Simulation summary

## GaLa4Zn3 (R-3m, No. 166), Y_{La} (next to 1 Ga and 7 Zn), sublattice concentration 1/16
r2SCAN+D3(BJ) results
N(E) within ~0.4 eV of EF: 0.872 states/eV per atom

## O2Sc5 (P-1, No. 2)
DFT-LDA results
N(E) within ~0.4 eV of EF: 1.092 states/eV per atom

## HfSe (P63/mmc, No. 194)
GGA-PBEsol results
N(E) within ~0.4 eV of EF: 0.334 states/eV per atom

## HfPdAgAl (F-43m), Pb substituting for Al, 1 in 8
vdW-DF2 results
N(E) within ~0.4 eV of EF: 0.381 states/eV per atom

## AlPdV6 (Pm-3, No. 200)
MS-PBEl results
N(E) within ~0.4 eV of EF: 1.261 states/eV per atom

## Ir6LaSi6Sr2 (Fmmm, No. 69)
r²SCAN results
N(E) within ~0.4 eV of EF: 0.288 states/eV per atom
enthalpy of mixing ΔH_mix from the I4/mmm end members SrIr2Si2 and LaIr2Si2: 0.112 meV atom⁻¹

## Hf3S7TeZr (P3m1, No. 156)
HSE06+D3(BJ) results
remark: doubtful
N(E) within ~0.4 eV of EF: 0.128 states/eV per atom

## Zr2NiZn3 (P63/mmc), Ta substituting for Zr, 1 in 12
SOGGA results
N(E) within ~0.4 eV of EF: 0.892 states/eV per atom

## AlPt5 (Cmmm, No. 65), Au_{Pt} (site 1 of 3), sublattice concentration 1/30
r²SCAN results
N(E) within ~0.4 eV of EF: 0.669 states/eV per atom

## Cr3Ga2Mn (P4mm, No. 99)
r2SCAN+rVV10 results
N(E) within ~0.4 eV of EF: 0.719 states/eV per atom

## D019 Ir3W, In_{W}, sublattice concentration 1/6
r2SCAN+rVV10 results
N(E) within ~0.4 eV of EF: 0.426 states/eV per atom

## Nb11Ta (Immm, No. 71)
r2SCAN+SOC results
N(E) within ~0.4 eV of EF: 1.379 states/eV per atom

## Ge4Mo2VZr3 (Amm2, No. 38)
DFT-LDA results
N(E) within ~0.4 eV of EF: 0.629 states/eV per atom

## RuSiTi (Pnma, No. 62), Sb_{Si}, 25% Sb doping
HISS results
N(E) within ~0.4 eV of EF: 0.312 states/eV per atom

## ordered Sn0.3Ge0.7 (Imm2, No. 44), V_{Ge}^0 (site 3 of 7), simulation box of 30 atoms
HSE results
N(E) within ~0.4 eV of EF: 0.180 states/eV per atom

## FeCo2Pt3Ni2 (P4mm)
optB88-vdW results
N(E) within ~0.4 eV of EF: 1.282 states/eV per atom
near-EF spin polarization: -46.13 %
maximum spin magnetic moment on a single atom: 2.791 Bohr magnetons